DFT results

NH/TiN(111) (1 ML, adsorbed at the next-layer N sites), reaction N-H* + HfCp(NMe2)3 → N-Hf(C5H5)(NMe2)2* + HNMe2 (HfCp(NMe2)3 = (cyclopentadienyl)tris(dimethylamido)hafnium), 0.93 nm² cell, gas at 10 Pa / transition-state theory on optB88-vdW//r2SCAN+rVV10 (remark: r2SCAN+rVV10 missed its lab check on sticking probabilities; a higher saddle may lie on the way; crowded by its periodic images; the saddle covers only part of the step) / log10 of the net rate per site in s⁻¹ at 150 °C, ignoring competing reactions: -14.3 / log10 of the net rate per site in s⁻¹ at 250 °C, ignoring competing reactions: -12.7 / log10 of the net rate per site in s⁻¹ at 350 °C, ignoring competing reactions: -11.5 / log10 of the net rate per site in s⁻¹ at 450 °C, ignoring competing reactions: -10.7
clean (110) facet of W, reaction MoCl5 → MoCl5* (between the inhibitors) at a full inhibitor layer of butanethiol (bound by BuSH → C4H9S* + ½ H2; 6.1 per nm²), less one molecule per cell,, 1.48 nm² cell, gas at 10 Pa / transition-state theory on rev-vdW-DF2//r2SCAN+rVV10 (remark: not checked against measurements; from a constrained structure, not a true saddle; the adsorbed precursor is ionized, so this holds only at about one per cell; the inhibitors move aside, over an unknown barrier; the reference layer relaxed to a lower form; the top may be a constrained point on the way into the layer; with estimated vibrations) / log10 of the net rate per site in s⁻¹ at 250 °C, ignoring competing reactions: 3.9 / log10 of the net rate per site in s⁻¹ at 400 °C, ignoring competing reactions: 4.1 / log10 of the net rate per site in s⁻¹ at 550 °C, ignoring competing reactions: 3.8
aminated monoclinic HfO2(001) surface with 3.8 NH2 and 3.8 OH groups per nm² (all in bridging sites), reaction O-H* + MoOCl4 → O-MoOCl3* + HCl, 1.06 nm² cell, gas at 10 Pa / transition-state theory on optB88-vdW//r2SCAN+rVV10 (remark: r2SCAN+rVV10 missed its lab check on sticking probabilities; a higher saddle may lie on the way; an unconfirmed saddle; from a constrained structure, not a true saddle; the slab has a lower form; with estimated vibrations) / log10 of the net rate per site in s⁻¹ at 150 °C, ignoring competing reactions: 4.2 / log10 of the net rate per site in s⁻¹ at 250 °C, ignoring competing reactions: 4.1 / log10 of the net rate per site in s⁻¹ at 350 °C, ignoring competing reactions: 4.0 / log10 of the net rate per site in s⁻¹ at 450 °C, ignoring competing reactions: 3.9
clean (0001) facet of Ru, reaction Hf(NMe2)4 → C8H23HfN4* + H* (by C-H scission; Hf(NMe2)4 = tetrakis(dimethylamido)hafnium) at a full inhibitor layer of 1-hexene (bound by BuCHCH2 → C6H11* + ½ H2; 4.4 per nm²), less one molecule per cell,, 1.57 nm² cell, gas at 10 Pa / transition-state theory on optB88-vdW//r2SCAN+rVV10 (remark: not checked against measurements; assumes that the H is carried off; with estimated vibrations) / log10 of the net rate per site in s⁻¹ at 150 °C, ignoring competing reactions: -6.6 / log10 of the net rate per site in s⁻¹ at 250 °C, ignoring competing reactions: -6.4 / log10 of the net rate per site in s⁻¹ at 350 °C, ignoring competing reactions: -6.4
dehydrated surface of amorphous SiO2 bearing strained, exposed Si centers and 1.4 free OH groups per square nanometer, reaction HfCl4 → HfCl3* + Cl* (opening one of the surface's Si-O bonds), 1.45 nm² cell, gas at 10 Pa / transition-state theory on r2SCAN+rVV10 (remark: this method missed its lab check on sticking probabilities; a higher saddle may lie on the way; one patch of a glass that a learned potential made; the slab has a lower form) / log10 of the net rate per site in s⁻¹ at 150 °C, ignoring competing reactions: 4.2 / log10 of the net rate per site in s⁻¹ at 250 °C, ignoring competing reactions: 4.1 / log10 of the net rate per site in s⁻¹ at 350 °C, ignoring competing reactions: 4.1 / log10 of the net rate per site in s⁻¹ at 450 °C, ignoring competing reactions: 4.0
clean (111) facet of Cu, reaction Ru(chd)(CO)3 → Ru(CO)3* + chd* (Ru(chd)(CO)3 = tricarbonyl(1,3-cyclohexadiene)ruthenium) at a full inhibitor layer of pyridine (bound by pyridine → C5H4N* + ½ H2; 4.7 per nm²), 1.48 nm² cell, gas at 10 Pa / transition-state theory on rev-vdW-DF2//r2SCAN+rVV10 (remark: not checked against measurements; a surface atom is drawn up, over an unknown barrier; from a constrained structure, not a true saddle; the final products' energy is unknown; with estimated vibrations) / log10 of the net rate per site in s⁻¹ at 150 °C, ignoring competing reactions: -37.2 / log10 of the net rate per site in s⁻¹ at 250 °C, ignoring competing reactions: -30.1 / log10 of the net rate per site in s⁻¹ at 350 °C, ignoring competing reactions: -25.3